r²SCAN gives Co substituting for Ru in MnRu$_2$As (space group Fm$\bar{3}$m) (1 out of 16) an energy of substitution of 0.12 eV.

BLYP gives Pb substituting for La in hexagonal La2O3 (space group P-3m1) (1 in 18) an energy of substitution of 6.95 eV.

HSE predicts that P substituting for N (next to 3 W and 3 Y) in YWN$_2$ (space group Pnma) (1 out of 16) has an energy of substitution of 2.58 eV.

r2SCAN+SOC gives As substituting for Ge in BaAuGe (space group P2$_1$3) (1 out of 8) (remark: doubtful: it includes the strain energy of another functional's geometry) an energy of substitution of -0.61 eV.

r²SCAN predicts that Bi substituting for Co (site 1 of 2) in tavorite-type LiCoSO$_4$F (1 out of 4) has an energy of substitution of 1.86 eV.

PET-MAD-S 1.6 (machine-learned potential) predicts that Pb substituting for Ag in AgCuGa4 (space group P4/mmm) (1 in 4) has an energy of substitution of 0.72 eV.

GGA-PBEsol gives Si substituting for Ga in Y$_2$Ir$_3$Ga (space group P6$_3$/mmc) (1 out of 6) an energy of substitution of -0.86 eV.

PET-OMat-S (machine-learned potential) gives Cd substituting for Na (6-fold site) in Na2AuSn3 (space group P63/mmc) (1 in 8) an energy of substitution of 0.89 eV.

LDA gives the point defect S_{Te} in Cu₂ZnAlTe₄ (space group No. 121) (site fraction 1/16) (remark: doubtful: it includes the strain energy of another functional's geometry) an energy of substitution of -0.82 eV.

GGA-PBEsol predicts that In substituting for Ag (site 6 of 6) in Ag$_2$Cu (space group P3m1) (1 out of 24) has an energy of substitution of -0.22 eV.

LDA predicts that Cl substituting for Te (site 5 of 5) in Sn$_4$Ge$_2$STe$_5$ (space group P3m1) (1 out of 20) has an energy of substitution of -0.32 eV.

r²SCAN gives Ga substituting for Al (site 1 of 3) in Y$_2$Au$_3$Al$_4$Sn (space group C222) (1 out of 12) an energy of substitution of 0.36 eV.